Task: estimate the DFT (r2SCAN) result for Hf₂ZrTi₃Sn₃ in No. 38.
Answer: bulk modulus 121 GPa

Q: What does MACE-MPA-0 (machine-learned potential) give for BaIrPtS6 in P312?
A: The bulk modulus is 46 GPa.

Task: estimate the DFT-PBEsol result for La₃Ru₂Al₃ in No. 12.
Answer: bulk modulus 72 GPa

Task: estimate the DFT-PBEsol result for CaLaAuCd in No. 216.
Answer: bulk modulus 57 GPa